First-principles data

1. Na₃AgPd₂Te₄ (Pmn2₁): an optimally tuned hybrid (PBE-based, with a spin-orbit correction) theoretical excess of the least direct gap over the band gap, by the optimally tuned hybrid 0.46 eV
2. SrSc2O2 (P4/mmm): DFT (r2SCAN) volume 22.2 Å³ per atom
3. SrCaWO₅ (P2₁2₁2₁): DFT (r2SCAN) density 5.70 g/cm³, cohesive energy 6.24 eV/atom
4. CeNb₂Sb₄ (P2₁/m): r²SCAN+rVV10 net moment 0.00 μB per atom
5. Sc2Re (Pm): DFT (r2SCAN) volume 21.1 Å³ per atom
6. Nb2MnB4 (Immm), (110) surface: DFT (r2SCAN) surface energy 2.61 J/m²
7. Li3ScF6 (P-3c1): r²SCAN0 theoretical least direct gap 10.70 eV, density 2.94 g/cm³, energy above competing phases 12 meV/atom
8. SbI₂Cl (P1): HSE06, with r²SCAN's spin-orbit correction theoretical band gap in the cell 2.58 eV
9. Nb3C3Sb (P4/mmm): DFT (r2SCAN) energy of formation -0.52 eV per atom
10. CoAl₂ (I4/mmm): DFT (r2SCAN) density 4.22 g/cm³, cohesive energy 4.23 eV/atom, states at Fermi level 0.318 per eV per atom
11. Ca₃ZrO₅ (Pmc2₁), no spin: DFT (r2SCAN) energy of formation -3.40 eV per atom
12. RuReO₆ (R3̄): DFT (r2SCAN) energy of formation -1.32 eV per atom
13. Sc₄Ge₄NO₂F₂₇ (P1): r²SCAN+rVV10 energy of formation -3.08 eV per atom
14. TbTm₄OsTe₄ (P2₁/m): r²SCAN+rVV10 (remark: 4f levels left out) theoretical band gap 0.00 eV
15. In₂SbAs (P4̄m2): G₀W₀@HSE06 with spin-orbit coupling inversion energy by G0W0 (negative if inverted) 0.09 eV, margin of the class by G0W0 0.09 eV, lasting inversion energy by G0W0 0.09 eV
16. MnInGaAlO6 (P3m1): hybrid DFT (HSE06) theoretical band gap 2.16 eV
17. Pt₃Se₂ (P3̄m1): r²SCAN+rVV10 density 9.44 g/cm³, energy above competing phases 574 meV/atom, cohesive energy 4.51 eV/atom, states at Fermi level 0.77 per eV per atom
18. Hf₂Pd (I4/mmm), no spin: DFT (r2SCAN) bulk modulus 144 GPa
19. TaVGe2 (C2/m): DFT (r2SCAN) energy of formation -0.12 eV per atom
20. Mo₂CoNiPt₃ (C2/m): DFT (r2SCAN) density 15.22 g/cm³, energy above competing phases 25 meV/atom, cohesive energy 5.63 eV/atom, states at Fermi level 0.68 per eV per atom
21. BaSnNbN3 (P4/nmm): DFT (r2SCAN) theoretical least direct gap 0.76 eV
22. CuMnSbO4 (Imma): r²SCAN+U density 5.78 g/cm³, energy above competing phases 118 meV/atom, states at Fermi level 0.02 per eV per atom
23. Cs3MgInSn3 (Pm): hybrid DFT (HSE06) theoretical band gap 1.19 eV
24. ZrSnS₃ (Pnma), (1 0 0) face: DFT (r2SCAN) surface energy 0.15 J/m²